Computed values

Q: What does PBE+D3(BJ) give for a Br-on-S substitution (BrS) in Ga2 In2 S1 Se3 (P3m1, no. 156) (1 in 4) (remark: doubtful: the moment doesn't fit the electron count, so bands are partly filled on this k-mesh)?
A: The net spin magnetic moment per cell is 0.556 Bohr magnetons and the maximum spin magnetic moment on a single atom is 0.032 Bohr magnetons.

Task: estimate the vdW-DF result for a B-on-C substitution (BC) (site 1 of 2) in C1 Hf1 Mo1 (P31m, no. 157) (1 in 9).
Answer: mean density of states in a window of roughly ±0.4 eV centred on EF 0.542 states/eV per atom